1. rhombohedral CsGeI3, S substitutional on I (S_I), x_S = 8.33%: r2SCAN meta-GGA unit-cell parameter a 8.363 Å, unit cell dimension c 10.58 Å, mean dopant-site bond length (CN = 2) 2.393 Å, volumetric strain based on volume per atom -5.851 %
2. CuO (P4_2/mmc, #131), (101) face, 10.0 Å thick layer: DFT (PBE) work function φ 5.40 eV [lab value: CuO (C2/c): work function 5.34 eV (photoemission)]
3. Hf3SSe5 (P3m1), neutral S vacancy, 63-atom cell, from the pure elements: DFT (PBE) (remark: doubtful: it includes the strain energy of another functional's geometry) ΔE_f 3.77 eV
4. α-cristobalite SiO2, (100) face, 10.1 Å thick layer: DFT (PBEsol) ⟨d_NN⟩ 1.584 Å, film thickness measured between the outermost atomic centers 9.255 Å, closest atom–atom distance 1.531 Å